- Sc11Te16 in P2/m: r2SCAN+rVV10 rigidity modulus 30 GPa, elastic modulus 74 GPa
- lithium cadmium tin telluride Li$_{2}$Cd$_{29}$Sn$_{2}$Te$_{32}$ in #115: r2SCAN meta-GGA rigidity modulus 9 GPa, elastic modulus 24 GPa
- NaYSiO4 in Pnma: r2SCAN meta-GGA rigidity modulus 54 GPa, elastic modulus 137 GPa
- TlB4O6 in R-3: r2SCAN meta-GGA rigidity modulus 24 GPa, elastic modulus 62 GPa
- NiGeO3 in R-3: r2SCAN+U rigidity modulus 106 GPa, elastic modulus 273 GPa
- Al$_{2}$Ni$_{4}$Sr$_{2}$NaSi$_{2}$ in #123: r2SCAN meta-GGA rigidity modulus 22 GPa, elastic modulus 53 GPa
- Sc4MgCu4Zn in P4/m: r2SCAN meta-GGA rigidity modulus 45 GPa, elastic modulus 114 GPa
- calcium tin selenide CaSnSe$_{2}$ in #141: r2SCAN+rVV10 rigidity modulus 31 GPa, elastic modulus 78 GPa
- Ti$_{7}$CdC$_{6}$H$_{2}$ in #166: DFT-LDA rigidity modulus 116 GPa, elastic modulus 287 GPa
- actinium silver sulfide Ac$_{3}$AgS$_{2}$ in #63: r2SCAN+rVV10 rigidity modulus 29 GPa, elastic modulus 75 GPa
- calcium ruthenium aluminum boride Ca$_{2}$Ru$_{2}$Al$_{2}$B in #123: r2SCAN meta-GGA rigidity modulus 54 GPa, elastic modulus 128 GPa
- copper vanadium sulfide CuVS$_{3}$ in #31: r2SCAN meta-GGA rigidity modulus 10 GPa, elastic modulus 26 GPa